First-principles data

formula & system & method & remark & isotropic ⁹¹Zr hyperfine coupling a [MHz] \\
\hline
monoclinic zirconium dioxide & Mg dopant on a Zr site complexed with a Ge dopant on a Zr site, charge -1, spin 1/2, about C1 symmetry, nucleus: Zr with 7 O at 2.04 to 2.29 Å, 6.69 Å from the atom with the most spin & r²SCAN on HSE06 geometries & this charge is never the stable one; the isotropic part is numerically unsure by about 3 MHz; the isotropic part lacks core polarization; in a test radical the isotropic part was over 25% off the all-electron value & -1.35 \\